Computed values

compound & case & method & remark & overall reaction energy, normalized per atom removed [eV] \\
\hline
(101̄4)-oriented NiCl₂ surface & reaction Ni* + 2 Cl* + THF(g) → Ni vacancy + NiCl2(THF)(g) at a top Ni atom (originally bonded to 5 Cl), surface area of 1.44 nm² per cell & ωB97M-V//r2SCAN+rVV10 & not checked against measurements & 2.37 \\